r²SCAN+rVV10 run on trigonal MgGa₃OS₄Cl (P3̄m1) finished: net magnetic moment μ = 0.00 μ_B/atom
DFT (r2SCAN) run on Ba2Nb2O5N (Cmcm) finished: net magnetic moment μ = 0.00 μ_B/atom
DFT (r2SCAN) run on monoclinic Pt₂AuSe₆ (C2/m) finished: net magnetic moment μ = 0.00 μ_B/atom
DFT (r2SCAN) run on tetragonal Ge₂NF (I4̄2d) finished: net magnetic moment μ = 0.00 μ_B/atom